DFT results

| compound | space group | method | result |
|---|---|---|---|
| NiRu<sub>4</sub>Ir<sub>4</sub> | I4/mmm | r2SCAN meta-GGA | N(E<sub>F</sub>) with SOC 0.82 per eV per atom; cohesive energy per atom with spin-orbit coupling (SOC) 6.07 eV/atom |
| AgNiTe | F-43m | r2SCAN meta-GGA | N(E<sub>F</sub>) with SOC 0.60 per eV per atom |
| HfTiRh | I4mm | r2SCAN meta-GGA | N(E<sub>F</sub>) with SOC 0.57 per eV per atom; cohesive energy per atom with spin-orbit coupling (SOC) 5.94 eV/atom |
| Hf8MnPt2 | C2/m | r2SCAN meta-GGA | N(E<sub>F</sub>) with SOC 0.38 per eV per atom; cohesive energy per atom with spin-orbit coupling (SOC) 6.01 eV/atom |
| SrPdCuSb2 | P4/nmm | r2SCAN meta-GGA | N(E<sub>F</sub>) with SOC 0.39 per eV per atom |
| Ca<sub>3</sub>Pd<sub>4</sub>Sn<sub>4</sub> | I-43m | r2SCAN meta-GGA | N(E<sub>F</sub>) with SOC 0.50 per eV per atom |
| Mn<sub>5</sub>Ni<sub>8</sub>Sn<sub>3</sub> | R-3m | r2SCAN meta-GGA | N(E<sub>F</sub>) with SOC 0.57 per eV per atom |
| Ti6Pd5Au | Immm | r2SCAN meta-GGA | N(E<sub>F</sub>) with SOC 0.77 per eV per atom |
| CoRh<sub>3</sub>Pt<sub>12</sub> | P4/mmm | r2SCAN meta-GGA | N(E<sub>F</sub>) with SOC 1.21 per eV per atom; cohesive energy per atom with spin-orbit coupling (SOC) 5.18 eV/atom |
| TiIrSn | Pnma | r2SCAN meta-GGA | N(E<sub>F</sub>) with SOC 0.56 per eV per atom |
| Rb<sub>2</sub>PtRh<sub>2</sub>S<sub>4</sub> | Fmmm | r2SCAN meta-GGA | N(E<sub>F</sub>) with SOC 0.31 per eV per atom; cohesive energy per atom with spin-orbit coupling (SOC) 4.02 eV/atom |
| CoCrTe6 | R-3 | r2SCAN meta-GGA | N(E<sub>F</sub>) with SOC 0.36 per eV per atom |
| Pd<sub>5</sub>SnTe | P4/mmm | r2SCAN meta-GGA | N(E<sub>F</sub>) with SOC 0.64 per eV per atom |
| Eu(IO<sub>3</sub>)<sub>2</sub> | C2/c | r2SCAN meta-GGA | N(E<sub>F</sub>) with SOC 0.75 per eV per atom |
| YIrIn | P-62m | r2SCAN meta-GGA | N(E<sub>F</sub>) with SOC 0.63 per eV per atom |
| Ca<sub>3</sub>In<sub>3</sub>SnBi<sub>2</sub> | P-62m | r²SCAN+rVV10 | N(E<sub>F</sub>) with SOC 0.45 per eV per atom |
| Ta<sub>2</sub>Pd<sub>8</sub>Ga | Immm | r2SCAN meta-GGA | N(E<sub>F</sub>) with SOC 0.32 per eV per atom |
| Hf<sub>3</sub>SnC<sub>2</sub> | P6<sub>3</sub>/mmc | r2SCAN meta-GGA | N(E<sub>F</sub>) with SOC 0.25 per eV per atom |
| Ti<sub>2</sub>AuZn<sub>3</sub> | Fmmm | r2SCAN meta-GGA | N(E<sub>F</sub>) with SOC 0.45 per eV per atom |
| CrAg3Au12 | P4/mmm | r2SCAN meta-GGA | N(E<sub>F</sub>) with SOC 0.31 per eV per atom |
| Ba2AgSn7 | P-4m2 | r2SCAN meta-GGA | N(E<sub>F</sub>) with SOC 0.35 per eV per atom |
| Ti<sub>2</sub>PdPt | P4/mmm | r2SCAN meta-GGA | N(E<sub>F</sub>) with SOC 0.69 per eV per atom |
| HfV<sub>3</sub>C<sub>2</sub>As<sub>2</sub> | P3m1 | r2SCAN meta-GGA | N(E<sub>F</sub>) with SOC 0.31 per eV per atom |
| ordered W<sub>1.5</sub>Mo<sub>1.5</sub>B<sub>2</sub> | Amm2 | r2SCAN meta-GGA | N(E<sub>F</sub>) with SOC 0.44 per eV per atom |